TiCl₄ adsorbate on the clean (110) surface of tungsten, not dissociated, surface concentration 0.88E14 cm-2 by r²SCAN+rVV10 (remark: at best metastable, as a reacted form is lower in r2SCAN+rVV10) -> substrate deformation energy E_def,sub 0.31 eV, adsorbate distortion energy 3.23 eV, interaction energy (E_int) of the distorted fragments, adsorbate and surface -7.32 eV, nonlocal correlation contribution to the adsorption energy (dispersion) -0.78 eV, change in vibrational zero-point energy (ZPE) due to adsorption 0.01 eV, highest normal-mode wavenumber of the adsorbate in the harmonic approximation 332 cm⁻¹
atomic O adsorbed on bare IrO2(110), coverage 0.83 per nm² by r²SCAN+rVV10 (remark: the thin slab distorts) -> substrate deformation energy E_def,sub 0.42 eV, interaction energy (E_int) of the distorted fragments, adsorbate and surface -4.58 eV, nonlocal correlation contribution to the adsorption energy (dispersion) -0.10 eV, change in vibrational zero-point energy (ZPE) due to adsorption 0.08 eV, highest normal-mode wavenumber of the adsorbate in the harmonic approximation 794 cm⁻¹
SiH₂Cl₂/Si(100)-(2×1) with NH₂ and H on opposite ends of each dimer and every NH₂ on the same side of the row, not dissociated, surface concentration 0.85E14 cm-2 by r²SCAN+rVV10 (remark: at best metastable, as a reacted form is lower in r2SCAN+rVV10) -> substrate deformation energy E_def,sub 0.26 eV, adsorbate distortion energy 0.73 eV, interaction energy (E_int) of the distorted fragments, adsorbate and surface -1.47 eV, nonlocal correlation contribution to the adsorption energy (dispersion) -0.29 eV, change in vibrational zero-point energy (ZPE) due to adsorption 0.03 eV, highest normal-mode wavenumber of the adsorbate in the harmonic approximation 2219 cm⁻¹
GeH4 adsorbed on Si0.5Ge0.5(100)-(2×1), with one Cl on each dimer atom, coverage 0.82 per nm², intact by r²SCAN+rVV10 (remark: one random arrangement of the alloy) -> substrate deformation energy E_def,sub 0.00 eV, adsorbate distortion energy 0.00 eV, interaction energy (E_int) of the distorted fragments, adsorbate and surface -0.14 eV, nonlocal correlation contribution to the adsorption energy (dispersion) -0.10 eV, change in vibrational zero-point energy (ZPE) due to adsorption 0.02 eV, highest normal-mode wavenumber of the adsorbate in the harmonic approximation 2176 cm⁻¹